{"formula": "α-Al2O3", "sg": "R-3c, no. 167", "case": "substitutional Be impurity at the Al site, charge +1, spin 1, about C1 symmetry, nucleus: Al with 6 O at 1.84 to 2.02 Å, 1.98 Å from the atom with the most spin", "xc": "HSE06 hybrid DFT", "remark": "the isotropic part lacks core polarization", "²⁷Al Fermi contact coupling A_iso [MHz]": -11.8, "²⁷Al anisotropic hyperfine constant b (A∥ = a + 2b) [MHz]": -0.43}
{"formula": "w-AlN", "case": "substitutional Zn impurity at the Al site paired with a substitutional C impurity at the N site, charge -1, spin 1/2, about C3v symmetry, nucleus: Al with 4 N at 1.85 to 1.90 Å, 3.74 Å from the atom with the most spin, mean of 6 alike", "xc": "PBEsol on HSE06 geometries", "remark": "the isotropic part lacks core polarization", "²⁷Al Fermi contact coupling A_iso [MHz]": -1.38, "²⁷Al anisotropic hyperfine constant b (A∥ = a + 2b) [MHz]": 0.31}